Calculated properties

formula	space group	functional	volume per atom [Å³/atom]
HfRuP	P4/nmm	r²SCAN	15.4
F20Pb7Sb2	No. 12	r²SCAN+rVV10	16.2
B4MgNb	No. 71	r²SCAN	9.3
As4Cs3In6Sb2	No. 71	r²SCAN+rVV10	33.0
P2S3	No. 14	r²SCAN+rVV10	22.8
BiInS2	No. 166	optB86b-vdW	25.9
Ac2BiO2	Cmce	r²SCAN	26.3
S6YZr3	No. 12	r²SCAN+rVV10	21.8